First-principles data

HSE06 run on K2PbSeSO8 (R3m) (remark: doubtful: the cell and its end members may not have kept one structure) finished: energy of mixing from K2PbS2O8 and K2PbSe2O8 in the R-3m structure = 3.720 meV/atom